DFT results

| Formula | System | Functional | Remark | a_iso(⁹¹Zr) [MHz] |
|---|---|---|---|---|
| baddeleyite (zirconium oxide) | complex formed by N at the O position and Cl at the O position, charge +3, spin 1/2, on the O site with 3 Zr at a mean 2.09 Å and the O site with 3 Zr at a mean 2.09 Å, about C1 symmetry, nucleus: Zr with 7 O at 2.07 to 2.29 Å, 3.02 Å from the atom with the most spin | DD-PBE0 on HSE06 geometries | the isotropic part is numerically unsure by about 3 MHz; the isotropic part lacks core polarization | -11.3 |